Calculated properties

According to HSE06 ΔSCF on r2SCAN geometries, the Na_Cd defect in cadmium telluride (CdTe) (charge -1, atom: Te with 3 Cd at 2.79 Å and 1 Na at 2.95 Å, 2.9 Å from the defect) (remark: such values missed their lab check, which had only other elements) has a core-level Te 3d binding-energy shift (relative to the perfect crystal) of -0.65 eV.